Simulation summary

## TiVGe in I4/mmm
OFR2 results
calculated VBM–CBM gap: 0.00 eV

## TiNi$_{2}$Zn in P4/mmm
PBEsol results
calculated VBM–CBM gap: 0.00 eV

## Li$_{2}$InGaSe$_{2}$Te$_{2}$ in Fmm2
HSE06 results
calculated VBM–CBM gap: 1.28 eV

## HfAu$_{4}$Hg in C2/m
vdW-DF-cx results
calculated VBM–CBM gap: 0.00 eV

## K2Li2MoO4 in C2/m
HISS results
calculated VBM–CBM gap: 2.36 eV

## YAlO$_{2}$S in P4mm, ε$_{biax}$ = -3.6% in the (001) plane
WC results
calculated VBM–CBM gap: 3.13 eV

## TaMoRh$_{8}$ in Cmmm, ε$_{biax}$ = -1% in the (001) plane
r2SCAN results
calculated VBM–CBM gap: 0.00 eV

## K$_{2}$CdSnI$_{6}$ in R3
HSE06 results
calculated VBM–CBM gap: 1.87 eV

## MgTi$_{3}$Ru$_{4}$ in R$\bar{3}$m, ε$_{biax}$ = +2% in the (0001) plane
LDA results
calculated VBM–CBM gap: 0.00 eV

## NbP$_{2}$ (niobium diphosphide) in C2/m
LDA results
calculated VBM–CBM gap: 0.00 eV

## CaPbTe$_{2}$ in P4/mmm
r2SCAN results
calculated VBM–CBM gap: 1.33 eV

## In2Al5P5Sb2 in R3m, -1.5% uniaxial strain along [11-20]
HSE06 results
calculated VBM–CBM gap: 0.74 eV

## BaCuTe$_{2}$ in P4/nmm
HSE06 results
calculated VBM–CBM gap: 0.00 eV

## TaSi3C2Ge2 in P-4m2
OFR2 results
calculated VBM–CBM gap: 0.00 eV

## Li3SO4F in P-43m
HSE06 results
calculated VBM–CBM gap: 8.56 eV

## Fe$_{5}$Co$_{2}$Pd in I$\bar{4}$m2
PBEsol+DMFT results
calculated VBM–CBM gap: 0.00 eV